First-principles data

With DFT-r2SCAN, we obtain for the Y8Al(101) surface [I4/mmm, #139] (8.7 Å thin film) a D(E) averaged from about 0.2 eV below to about 0.2 eV above EF of 1.549 states/eV per atom.

With TASK, we obtain for the HgCd2(001) surface [I4/mmm, #139] (4.3 Å thin film) a D(E) averaged from about 0.2 eV below to about 0.2 eV above EF of 0.269 states/eV per atom.

Calculations on a (110) surface slab of ScPd (thickness ≈ 9 Å, Hf substituted for the outermost Sc) with DFT (LDA) yield a D(E) averaged from about 0.2 eV below to about 0.2 eV above EF of 0.851 states/eV per atom.

Calculations on the HfMoN(101) surface [P4/nmm, #129] (8.8 Å thin film) with r2SCAN+rVV10+SOC yield a D(E) averaged from about 0.2 eV below to about 0.2 eV above EF of 0.589 states/eV per atom.

Calculations on the ScPt2In(110) surface [P4/mmm, #123] (7.3 Å thin film) with DFT-HSE06 yield a D(E) averaged from about 0.2 eV below to about 0.2 eV above EF of 0.287 states/eV per atom.

With DFT-HSE06, we obtain for a (110)-oriented surface of YB6 (yttrium hexaboride) [Pm-3m, #221] (14.4 Å thin film) a D(E) averaged from about 0.2 eV below to about 0.2 eV above EF of 0.141 states/eV per atom.

Calculations on the Ta2Co3Cu3(010) surface [Cm, #8] (9.0 Å thin film) with DFT-HSE06 yield a D(E) averaged from about 0.2 eV below to about 0.2 eV above EF of 0.459 states/eV per atom.

With DFT-PBEsol, we obtain for the Ru3CuAl2(10-10) surface [P-3m1, #164] (10.9 Å thin film) a D(E) averaged from about 0.2 eV below to about 0.2 eV above EF of 0.834 states/eV per atom.

With DFT (LDA), we obtain for the (110) surface of MgIr4 [I4/m] (17.2 Å film) a D(E) averaged from about 0.2 eV below to about 0.2 eV above EF of 0.811 states/eV per atom.

Calculations on the Hf3Co2Au3(10-10) surface [P-62m, #189] (6.0 Å thin film) with DFT-PBEsol yield a D(E) averaged from about 0.2 eV below to about 0.2 eV above EF of 0.648 states/eV per atom.

Calculations on the RhCu5(110) surface [P4/mmm, #123] (3.7 Å thin film) with DFT-r2SCAN yield a D(E) averaged from about 0.2 eV below to about 0.2 eV above EF of 0.887 states/eV per atom.

With r2SCAN+SOC, we obtain for La3PdGa3Ge2 [P-62m] a D(E) averaged from about 0.2 eV below to about 0.2 eV above EF of 0.408 states/eV per atom.

With DFT-HSE06, we obtain for the Sc3AsS2(10-10) surface [P-3m1, #164] (9.6 Å thin film) a D(E) averaged from about 0.2 eV below to about 0.2 eV above EF of 0.360 states/eV per atom.

With DFT-r2SCAN, we obtain for Ge3C2 [Imm2, #44] a D(E) averaged from about 0.2 eV below to about 0.2 eV above EF of 0.050 states/eV per atom.

Calculations on the ScHfIrCo(110) surface [F-43m, #216] (6.7 Å thin film) with DFT-HSE06 yield a D(E) averaged from about 0.2 eV below to about 0.2 eV above EF of 0.505 states/eV per atom, a DOS spin polarization near EF of -8.43 % and a largest single-site spin moment (m_max) of 1.757 μ_B.

Calculations on the CaLa4N4(001) surface [I4/m, #87] (7.9 Å thin film) with SG4 yield a D(E) averaged from about 0.2 eV below to about 0.2 eV above EF of 0.678 states/eV per atom.